{"formula": "GaRhV2O8", "sg": "C2/m", "case": "(112) surface, on: cation", "xc": "r2SCAN+U", "E_ads (H₂O, metal/metalloid ion site) [eV]": -1.79, "E_ads (NH₃, metal/metalloid ion site) [eV]": -2.44, "adsorption energy difference (H₂O minus NH₃) at a metal or metalloid cation site [eV]": 0.65}
{"formula": "Tl₂Cr₃O₁₂", "sg": "No. 14", "case": "(001) face", "xc": "r2SCAN+U", "E_ads (H₂O, metal/metalloid ion site) [eV]": -0.91, "E_ads (NH₃, metal/metalloid ion site) [eV]": -1.36, "adsorption energy difference (H₂O minus NH₃) at a metal or metalloid cation site [eV]": 0.45}
{"formula": "TiO2", "sg": "I4/mmm", "case": "(001) surface, on: cation", "xc": "r2SCAN+U", "E_ads (H₂O, metal/metalloid ion site) [eV]": -0.66, "E_ads (NH₃, metal/metalloid ion site) [eV]": -0.88, "adsorption energy difference (H₂O minus NH₃) at a metal or metalloid cation site [eV]": 0.22}
{"formula": "ZrTi₇O₁₆", "sg": "No. 12", "case": "(010) face, on: cation", "xc": "DFT-r2SCAN", "E_ads (H₂O, metal/metalloid ion site) [eV]": -0.79, "E_ads (NH₃, metal/metalloid ion site) [eV]": -1.07, "adsorption energy difference (H₂O minus NH₃) at a metal or metalloid cation site [eV]": 0.27}
{"formula": "Cr₂Mo₃O₁₂", "sg": "No. 15", "case": "(100) face", "xc": "r2SCAN+U", "E_ads (H₂O, metal/metalloid ion site) [eV]": -1.47, "E_ads (NH₃, metal/metalloid ion site) [eV]": -1.67, "adsorption energy difference (H₂O minus NH₃) at a metal or metalloid cation site [eV]": 0.19}
{"formula": "NiCr2O7", "sg": "C2/c", "case": "(010) surface", "xc": "r2SCAN+U", "E_ads (H₂O, metal/metalloid ion site) [eV]": -1.05, "E_ads (NH₃, metal/metalloid ion site) [eV]": -1.39, "adsorption energy difference (H₂O minus NH₃) at a metal or metalloid cation site [eV]": 0.34}
{"formula": "PbMnTeO6", "sg": "P312", "case": "(0001) surface, on: cation", "xc": "r2SCAN+U", "E_ads (H₂O, metal/metalloid ion site) [eV]": -0.69}
{"formula": "ScTiO₃", "sg": "No. 148", "case": "(011̄2) face", "xc": "r2SCAN+U", "E_ads (H₂O, metal/metalloid ion site) [eV]": -1.28, "E_ads (NH₃, metal/metalloid ion site) [eV]": -1.20, "adsorption energy difference (H₂O minus NH₃) at a metal or metalloid cation site [eV]": -0.08}
{"formula": "Cu₂Ti₃O₇", "sg": "No. 2", "case": "(100) face, on: cation", "xc": "r2SCAN+U", "E_ads (H₂O, metal/metalloid ion site) [eV]": -0.98, "E_ads (NH₃, metal/metalloid ion site) [eV]": -1.28, "adsorption energy difference (H₂O minus NH₃) at a metal or metalloid cation site [eV]": 0.31}
{"formula": "NiCrO₄", "sg": "No. 63", "case": "(011) face, on: cation", "xc": "r2SCAN+U", "E_ads (H₂O, metal/metalloid ion site) [eV]": -1.11, "E_ads (NH₃, metal/metalloid ion site) [eV]": -1.42, "adsorption energy difference (H₂O minus NH₃) at a metal or metalloid cation site [eV]": 0.31}
{"formula": "MnGeTeO₆", "sg": "No. 149", "case": "(0001) face, on: cation", "xc": "r2SCAN+U", "E_ads (H₂O, metal/metalloid ion site) [eV]": -1.20, "E_ads (NH₃, metal/metalloid ion site) [eV]": -1.39, "adsorption energy difference (H₂O minus NH₃) at a metal or metalloid cation site [eV]": 0.19}
{"formula": "CuMnVO4", "sg": "Cmcm", "case": "(010) surface, on: cation", "xc": "r2SCAN+U", "E_ads (H₂O, metal/metalloid ion site) [eV]": -0.89, "E_ads (NH₃, metal/metalloid ion site) [eV]": -0.95, "adsorption energy difference (H₂O minus NH₃) at a metal or metalloid cation site [eV]": 0.06}
{"formula": "NiWO4", "sg": "P2/c", "case": "(010) surface, on: cation", "xc": "r2SCAN+U", "E_ads (H₂O, metal/metalloid ion site) [eV]": -1.00, "E_ads (NH₃, metal/metalloid ion site) [eV]": -1.24, "adsorption energy difference (H₂O minus NH₃) at a metal or metalloid cation site [eV]": 0.24}
{"formula": "Ni₁₂Rh₂O₁₅", "sg": "No. 12", "case": "(102̄) face, on: cation", "xc": "r2SCAN+U", "E_ads (H₂O, metal/metalloid ion site) [eV]": -1.05, "E_ads (NH₃, metal/metalloid ion site) [eV]": -1.60, "adsorption energy difference (H₂O minus NH₃) at a metal or metalloid cation site [eV]": 0.54}
{"formula": "Ti₄Ta₂O₁₃", "sg": "No. 12", "case": "(001) face, on: cation", "xc": "DFT-r2SCAN", "E_ads (H₂O, metal/metalloid ion site) [eV]": -0.64, "E_ads (NH₃, metal/metalloid ion site) [eV]": -0.79, "adsorption energy difference (H₂O minus NH₃) at a metal or metalloid cation site [eV]": 0.15}
{"formula": "YSb₅O₁₄", "sg": "No. 4", "case": "(100) face, on: cation", "xc": "DFT-r2SCAN", "remark": "with the H2O split", "E_ads (H₂O, metal/metalloid ion site) [eV]": -1.04, "adsorption energy difference (H₂O minus NH₃) at a metal or metalloid cation site [eV]": 0.23}